Computed values

When a neutral Nb vacancy in TaNbP2 (space group Imm2) (36-atom cell) is calculated with DFT (PBEsol), the mean outward displacement of first-shell atoms from the defect site is -0.043 Å and the greatest distance moved by any host atom is 0.083 Å.
When B1 CaTe is calculated with PW91, the calculated min. direct gap is 2.572 eV.
When Va$_{\mathrm{In}}$[0] in InAlNSb (space group #160) (28-atom supercell) is calculated with r2SCAN meta-GGA, the density of states within about 0.4 eV of the Fermi energy is 0.180 states/eV per atom.
When MgSiSb$_2$(010) (space group #33) (9.0 Å thick film) is calculated with PBE+D3(BJ), the electron affinity (EA) is 3.98 eV.